First-principles data

BeZnI3Br (P1) was studied in PBEsol+D3(BJ) (remark: doubtful: it includes the strain energy of another functional's geometry), where its energy of mixing from BeZnI4 and BeZnBr4 in the I222 structure equals 5.310 meV/atom.